DFT results

formula & case & method & remark & ΔE‡ from the separately adsorbed reactants [eV] \\
\hline
surface step H2O* + Cl* → HCl* + OH* on the (111) face of iridium & - & optB88-vdW//rev-vdW-DF2 & the same calculation in rev-vdW-DF2 missed its lab check & 1.40 \\
surface step RuOF4* + Zn* → RuOF3* + ZnF* on the (0001) face of ruthenium & - & r2SCAN+rVV10//rev-vdW-DF2 & the same calculation in rev-vdW-DF2 missed its lab check; the saddle is only one stage's, and another may be higher; DFT didn't follow the whole path; the top lies below the separated reactants or products & -0.01 \\
surface step CH2C(O)CHCHCH* + O* → CH2C(O)CHCCH* + OH* on the (110) face of molybdenum & - & r2SCAN+rVV10//rev-vdW-DF2 & the same calculation in rev-vdW-DF2 missed its lab check & 1.68 \\
hydrogenation of the surface acac ligand to Hacac* by N2H4*, leaving NH2NH*, on Rh(211) & Hacac: acetylacetone (enol), acac: acetylacetonate & r2SCAN+rVV10//rev-vdW-DF2 & the same calculation in rev-vdW-DF2 missed its lab check; a lower minimum lies just before the saddle; the slab's lower magnetic state isn't used & 0.45 \\
surface step CH3NC* + O* → CH2NC* + OH* on the (110) face of tungsten & - & optB88-vdW//rev-vdW-DF2 & the same calculation in rev-vdW-DF2 missed its lab check & 1.79 \\
surface reaction Al(CH3)2Cl(ads) + ScI3(ads) → Al(CH3)2ClI(ads) + ScI2(ads) on Al/Sc-terminated Al3Sc(111) & - & rev-vdW-DF2 & this method missed its lab check; only an estimate, as no saddle converged & 1.31 \\
the reaction NH2* + O* → NH* + OH* on Al-terminated RuAl(100) & - & r2SCAN+rVV10//rev-vdW-DF2 & the same calculation in rev-vdW-DF2 missed its lab check; a lower minimum lies just before the saddle & 0.55 \\
reaction of adsorbed acac with adsorbed O to give adsorbed CH3C(O)CHC(CH2)O and OH on Pt(111) & acac: acetylacetonate & rev-vdW-DF2 & this method missed its lab check; the barrier may be too low, as DFT didn't follow the whole path & 0.92 \\
conversion of adsorbed Rh(C2H5)Cl2 and adsorbed hydrogen into adsorbed RhCl2 and adsorbed C2H6 on Al/Rh-terminated RhAl(110) & - & optB88-vdW//rev-vdW-DF2 & the same calculation in rev-vdW-DF2 missed its lab check & 0.83 \\
the reaction TiF4* + SiH3* → TiF3* + SiH3F* on Si-terminated C54-TiSi2(111) & - & RPBE//rev-vdW-DF2 & only an estimate, as no saddle converged & 0.91 \\